DFT results

1. Dy6Pt2O (P21/c, #14): r²SCAN formation energy -1.41 eV per atom
2. pyrochlore Ca2Nb2O7: HSE calculated least direct gap 3.05 eV, calculated band gap with spin-orbit coupling 3.04 eV, density 4.45 g/cm³, energy above competing phases 39 meV/atom [experiment: Ca2Nb2O7 (P21): density 4.39 g/cm³; Ca2Nb2O7 (phase not stated): band gap 4.3 eV (powder)]
3. NaGaO2 (R-3m): r2SCANh calculated band gap 4.99 eV
4. Au4Si (I-42m, #121): r²SCAN shear modulus 27 GPa, Young's modulus 76 GPa
5. Pb2B2O5 (P1, #1): r2SCAN+rVV10 largest acousto-optic figure of merit for longitudinal sound 31.53 10⁻¹⁵ s³/kg, largest Brillouin figure n⁷p²/ρv 540 10⁻⁹ m² s/kg, change of the mean refractive index with pressure 17.27 10⁻³ per GPa, largest stress-optic coefficient 15.04 per TPa
6. CuAu-I GaAlAs2, carriers: both: PBEsol, with the gap widened to HSE06's electronic permittivity with the gap widened to HSE06's 9.5, static permittivity with the gap widened to HSE06's 11.5
7. Zn3Al2Te6(10-2) slab (C2, #5): r²SCAN surface energy 0.37 J/m²
8. Tb3Dy2Te6 (C2/m): r2SCAN+rVV10, harmonic lowest phonon among the waves that double the cell (negative if imaginary) by r2SCAN 35 cm⁻¹, highest phonon at Γ without the LO shift by r2SCAN 158 cm⁻¹, lowest optical phonon at Γ (negative if imaginary) by r2SCAN 52 cm⁻¹, mean phonon frequency by r2SCAN 104 cm⁻¹, zero-point energy by r2SCAN 19.3 meV per atom, ratio of the lowest phonon gap's upper edge to its lower (1 if there is no gap) by r2SCAN 1.1
9. Cd2Sn2AsP3 (C2, #5): perturbation theory (r2SCAN) electronic permittivity, as AMSET was given it 11.5
10. Ca3ZnO4 (R-3c, #167): r²SCAN shear modulus 55 GPa, Young's modulus 141 GPa
11. AgMgF3 (R-3c): HSE calculated least direct gap 4.72 eV
12. Tc2Si (I4/mmm, #139): isotropic Eliashberg theory in r2SCAN superconducting temperature by isotropic Eliashberg theory in r2SCAN, with any correction for spin-orbit coupling 1.0 K